Simulation summary

| Crystal | Symmetry | Theory | Remark | Energy relative to the composition-weighted average of LaZnSi and LaZnGe in their I-4m2 forms [meV atom⁻¹] |
|---|---|---|---|---|
| orthorhombic Zn2La2SiGe | C222_1 | HSE06 hybrid DFT | doubtful: the cells may differ in a second way, such as a distortion that only some of them made, so their differences needn't come from the stated change | 0.541 |